At the r2SCAN molecular dynamics level, the recoil ejection of F from the surface of H-passivated Si(111) (one H per top-layer Si) after substitution of F for H at 7.8 nm⁻² (kick along the outward normal to the F atom, which has 1 F-Si bond to the surface and is outermost, 1.15 nm² cell at 0 K, one trajectory after a recoil of 6.778 eV) shows a force pulling the F back (at 6.83 fs) of 4.35 eV/Å, a force pulling the F back (at 15.28 fs) of 3.21 eV/Å, a force pulling the F back (at 24.37 fs) of 2.04 eV/Å, a force pulling the F back (at 38.71 fs) of 1.01 eV/Å and a force pulling the F back (at 57.13 fs) of 0.34 eV/Å.
At the CCSD(T)//ωB97X-D3(BJ) level, dissociative electron attachment to gas-phase BF$_3$(NH$_3$) giving BF$_2$(NH$_3$)⁻ (a weakly bound complex of fragments) + F (remark: not checked against measurements) shows a thermochemical threshold energy at 0 K of 6.70 eV.
According to LAK on r2SCAN geometries, an In atom (bonded to 5 O; 3.32 Å from the defect) at interstitial H (charge -1; as H on metal; nearest metals In at 1.8 Å, In at 1.8 Å, In at 3.2 Å, In at 3.3 Å and In at 3.5 Å) in a-In–Ga–Zn–O with cation ratio In:Ga:Zn = 10:1:1 (remark: such values missed their lab check, which had only other elements; a learned potential made the glass; usually not the lowest form at this charge; includes a lasting rearrangement of the glass; the sign means little, as η is near 1) has a quadrupole coupling C_Q of ¹¹⁵In of -157 MHz.
According to rev-vdW-DF2, solid Co(C12H13)2 (C12H13 has SMILES Cc1cc2c(C)ccc(C)[c-]2c1) (molecular crystal, space group P-1, 1 formula unit per primitive cell) has a mean Co-C bond length of 2.100 Å, a shortest intermolecular H-H contact of 2.05 Å, a shortest intermolecular C-H contact of 2.64 Å and a shortest intermolecular C-C contact of 3.38 Å.
According to r2SCAN+rVV10, a free-standing ZrO$_2$ slab (parent phase: polar orthorhombic Pca21, orientation: (111), cation layers: 8) (polar axis c, with 4 × (O replaced by 2 F) on each face per 46 Å² cell) (remark: not checked against measurements; includes the effect of the field from its faces' net charge) has an excess stress per face along the cell's 7.17 Å edge (positive if tensile) of -0.57 N/m, an excess stress per face perpendicular to the cell's 7.17 Å edge (positive if tensile) of -0.81 N/m and a magnitude of the shear excess stress per face along the cell's 7.17 Å edge of 0.34 N/m.
At the rev-vdW-DF2//r2SCAN+rVV10 level, the reaction [C5H9N2]* + RuO4 → [C5H9N2]O2RuO2* at a full inhibitor layer of 1,3-dimethylimidazol-2-ylidene (bound by IMe + H* → C5H9N2*; 0.7 per nm²) on methylated amorphous SiO$_2$ as a model for SiOCH, with 2.8 Si–CH$_3$ nm⁻² and 1.4 OH nm⁻² (1.45 nm² cell) (remark: not checked against measurements; an unconfirmed saddle; one patch of a glass that a learned potential made; the slab may have a lower form) shows a transition-state energy (relative to the separated reactants) of 0.27 eV and an activation barrier (from the adsorbed state) of 0.62 eV.
According to RPBE-D3//r2SCAN+rVV10, Zr(NMe2)4 adsorbed on bare monoclinic HfO2(-111) (coverage 0.76 per nm², intact) (remark: not checked against measurements) has an adsorption energy (negative if bound) of -3.02 eV.
At the r2SCAN ΔSCF on HSE06 geometries level, a Ga atom (bonded to 6 O at 1.93 to 2.18 Å; 5.4 Å into the β-Ga2O3 from the interface) in a stack of amorphous SiO2 on β-Ga2O3(010) (remark: atoms' shifts narrowly missed their lab check; one small model of the interface) shows a core-level Ga 2p binding-energy shift (relative to the mean line inside the β-Ga2O3) of 0.10 eV.
At the binary-encounter-Bethe (BEB) theory on Hartree-Fock orbitals with an ωB97M-V threshold level, gaseous Zn(NiPr2) (name: (diisopropylamido)zinc) (remark: not checked against measurements) shows a peak total electron-impact ionization cross section of 20.9 Å² and an electron energy at the peak of the ionization cross section of 76 eV.
At the r²SCAN level, an O atom (bonded to 1 In, 1 Ga and 2 Zn; to 2 Ga and 1 Zn without the defect; 3.49 Å from the defect) at an O vacancy holding one H (charge -1; as H on metal; the missing O was bonded to 1 In, 1 Ga and 1 Zn; nearest metals Zn at 1.8 Å, In at 2.3 Å, Ga at 2.8 Å, Zn at 3.2 Å and Ga at 3.5 Å) in a-In–Ga–Zn–O with cation ratio In:Ga:Zn = 1:3:2 (remark: not checked against measurements; a learned potential made the glass; metals trap two of the electrons, and in HSE06 such forms are almost never as stable as charge +1; includes a lasting rearrangement of the glass; without the cell's charged background, about 0.2 eV higher per unit of positive charge; with the core hole its sign may differ) shows an initial-state O 1s binding-energy shift (relative to its element's mean in the defect-free film) of -0.21 eV and an initial-state O 1s binding-energy shift (relative to the same atom without the defect) of -0.44 eV.
According to rev-vdW-DF2, a layer of adsorbed C$_6$H$_6$ on Si-terminated C49 TiSi$_2$(021) (lattice parameters a < c < b) (1.9 nm² cell) (remark: the surface itself rearranges; at best metastable in rev-vdW-DF2; a forced packing, past saturation) has a work function (3.2 per nm²) of 4.10 eV and a mean Bader charge per adsorbate (3.2 per nm²) of -0.61 e.
According to r2SCAN-D4//ωB97X-D3(BJ), the gas-phase dissociative ionization e⁻ + MoCl2(NCMe)2 → MoCl(NCMe)2 + Cl⁺ + 2 e⁻ (NCMe: acetonitrile) (remark: not checked against measurements) has a thermochemical threshold energy at 0 K of 17.58 eV.